r2SCAN+rVV10 run on clean (10-10)-oriented GaN surface, reaction N2H4(g) → NH2* + NH2* (dissociative adsorption; NH2 goes to the Ga atom and NH2 to the N atom) at two top atoms that surface each other across a trough (bare Ga and bare N), surface supercell of 1.32 nm² finished: Bader charge of the reacting Ga atom at the transition state = 1.73 e
r2SCAN+rVV10 run on fluorine-passivated β-Ga2O3(010) with 11.6 fluorine atoms per nm², ligand transfer F* + Hacac → acac* + HF, which hands acac to a top Ga atom (originally bonded to 3 F and 2 O), cell area 1.37 nm² (remark: the saddle may be that of another motion; the surface is metastable, as it has a lower form) finished: Bader charge of the reacting Ga atom at the transition state = 2.12 e, Bader charge of the reacting F atom at the transition state = -0.74 e, Bader charge of the reacting H atom at the transition state = 0.76 e, Bader charge of the reacting O atom at the transition state = -1.25 e
r2SCAN+rVV10 run on otherwise clean GaP(001)-2×4 with mixed dimers, reaction C2H5* → H* + C2H4(g) (β-hydride elimination; the group's β H atom goes to a surface P atom that is bonded to its site) at the two atoms of one dimer (Ga-C2H5 and bare P), 2.36 nm² cell finished: Bader charge of the reacting Ga atom at the transition state = 0.61 e, Bader charge of the reacting P atom at the transition state = -0.52 e, Bader charge of the reacting H atom at the transition state = -0.09 e
r2SCAN+rVV10 run on clean (110)-oriented GaAs surface, reaction PH3(g) → PH2* + H* (dissociative adsorption; PH2 goes to the Ga atom and H to the As atom) at two top atoms that surface each other across a trough (bare Ga and bare As), surface supercell of 1.35 nm² finished: Bader charge of the reacting Ga atom at the transition state = 0.75 e, Bader charge of the reacting As atom at the transition state = -0.55 e, Bader charge of the reacting P atom at the transition state = 0.77 e, Bader charge of the reacting H atom at the transition state = 0.02 e